DFT results

monoclinic Pd-Al compound Pd7Al3 (C2/m) was studied in DFT-r2SCAN, where its ΔEf equals -0.77 eV per atom.

Within r2SCAN+D3(BJ), C6H4BCl3N2Se (C2/m) (at 4.5 GPa) is found to have an effective mass of electrons of 2.38 m0.

Within DFT-PBEsol, trigonal PtNaO6I (P312) is found to have an elastic stiffness coefficient c13 of 22.54 GPa, an elastic stiffness coefficient c33 of 46.26 GPa, an elastic stiffness coefficient c44 of 17.34 GPa, a Poisson's ratio from the Hill-averaged bulk and shear moduli of 0.280, a vL (polycrystal) of 4.184 km/s and a polycrystalline transverse sound velocity of 2.313 km/s.

orthorhombic BiSbTe (Pnma) was studied in TPSS (remark: doubtful: it includes the strain energy of another functional's geometry), where its ΔEf equals -0.09 eV per atom.

Within SevenNet-l3i5+D3(BJ) (machine-learned potential), NaBiSn2O6 (P4/mmm) is found to have a lowest optical-branch frequency at the BZ center (negative for an imaginary mode) of -132.1 cm^-1.

V3InN (Cmcm) was studied in DFT-r2SCAN, where its ΔEf equals -0.55 eV per atom.

Within DFT-PBEsol, Ba3GeO5 (P-43m) is found to have an effective mass of electrons of 0.40 m0.

hexagonal ordered La3In0.5Ga0.5 (P-6m2) was studied in BLYP, where its average DOS within approximately ±0.2 eV of the Fermi level equals 1.269 states/eV per atom.

tetragonal Y2AsBi (P4/mmm) was studied in r2SCAN+rVV10 (remark: doubtful: it includes the strain energy of another functional's geometry), where its ΔEf equals -1.41 eV per atom.

Within PET-OMAD-S (machine-learned potential), Sb2InSn (P4/mmm) is found to have an arithmetic mean of the Voigt and Reuss shear moduli of 22.02 GPa, an E_Hill of 58.11 GPa, an elastic stiffness coefficient c11 of 81.09 GPa, an elastic stiffness coefficient c12 of 61.18 GPa, an elastic stiffness coefficient c13 of 19.03 GPa and an elastic stiffness coefficient c33 of 122.6 GPa.

trigonal In2Ge2O5 (P-3m1) was studied in RPA@r2SCAN, where its ΔEf equals -1.13 eV per atom.

tetragonal Co-Ni-In compound Co4Ni5In (P4/mmm) was studied in DFT-PBEsol, where its lowest optical-branch frequency at the BZ center (negative for an imaginary mode) equals 66.14 cm^-1.

Within PET-OMAD-S (machine-learned potential), tetragonal Ti-In compound Ti5In11 (P4mm) is found to have a lowest optical-branch frequency at the BZ center (negative for an imaginary mode) of 36.49 cm^-1.

orthorhombic PbSnIn2Ag8Sb4 (Cmmm) was studied in DFT-HSE06, where its ΔEf equals 0.16 eV per atom.

Within SCAN, Sr4In3Al (Pmm2) (+1.2% shear strain between [100] and [001]) is found to have an average DOS within approximately ±0.2 eV of the Fermi level of 0.550 states/eV per atom.

Within DFT-PBEsol, tetragonal NaAu3ZrTe4 (sodium gold zirconium telluride) (P-42m) (remark: doubtful) is found to have a hole effective mass (harmonic mean over directions) of 0.581 m0.

tetragonal Y2TeO6 (I-42m) was studied in GW (G0W0@r2SCAN), where its theoretical minimum direct energy gap equals 5.073 eV.

hexagonal RbPbAs (rubidium lead arsenide) (P63mc) was studied in DFT-PBEsol, where its hole effective mass (harmonic mean over directions) equals 0.387 m0, its arithmetic mean of the Voigt and Reuss shear moduli equals 12.72 GPa, its E_Hill equals 32.13 GPa, its elastic stiffness coefficient c11 equals 43.30 GPa and its elastic stiffness coefficient c12 equals 16.61 GPa.

Within DFT (LDA), orthorhombic TaAs2PO10 (Fmmm) (at 8 GPa) is found to have a theoretical minimum direct energy gap of 0.802 eV.

Within DFT-PBEsol, monoclinic PbSnGe3Si (Cc) (remark: doubtful: it relaxed to a cell whose proportions differ from the given one's by over 8%) is found to have a ΔEf of 0.16 eV per atom.

Within DFT (LDA), monoclinic Ni3IrGe2Si2 (Pm) is found to have a theoretical E_gap of 0.00 eV.

orthorhombic ordered Ba0.25Ca0.75Se (Cmmm) was studied in DFT-HSE06, where its Debye temperature derived from elastic moduli equals 290.1 K.

tetragonal ordered YAs0.5P0.5 (P4/mmm) was studied in DFT-r2SCAN, where its atomic volume equals 23.8 Å3/atom.

monoclinic KAuCdS2 (potassium gold cadmium sulfide) (P2/c) was studied in DFT-PBEsol, where its effective mass of electrons equals 0.40 m0.